First-principles data

Rb8Al8O15(O2) (space group P1) was studied in DFT-r2SCAN, where its energy gain upon hole self-trapping equals 1.38 eV and its ε_STH − ε_VBM equals 2.88 eV.

Within DFT-r2SCAN, ordered ZnTe0.25Se0.5S0.25 (space group I-42m) (remark: no self-trapped carrier was found) is found to have an energy gain upon hole self-trapping of 0.00 eV.

Within r²SCAN+rVV10, Cl1 F3 Ge2 (space group P2_12_12_1) is found to have an energy gain upon hole self-trapping of 1.26 eV and an ε_STH − ε_VBM of 3.20 eV.

clinopyroxene MgGeO3 (space group C2/c) was studied in DFT-r2SCAN, where its energy gain upon hole self-trapping equals 0.70 eV and its ε_STH − ε_VBM equals 2.04 eV.

Within r²SCAN+rVV10, SeO2 (space group P212121) is found to have an energy gain upon hole self-trapping of 0.42 eV and an ε_STH − ε_VBM of 1.60 eV.

SrY2O4 (space group R3m) was studied in DFT-r2SCAN, where its energy gain upon hole self-trapping equals 0.59 eV and its ε_STH − ε_VBM equals 1.61 eV.

Al1 La1 O6 Sr1 Ti1 (space group F-43m) was studied in DFT-r2SCAN, where its energy gain upon hole self-trapping equals 0.26 eV and its ε_STH − ε_VBM equals 0.97 eV.

Within DFT-r2SCAN, Ac3AlO6 (space group Cmc21) is found to have an energy gain upon hole self-trapping of 0.61 eV and an ε_STH − ε_VBM of 1.80 eV.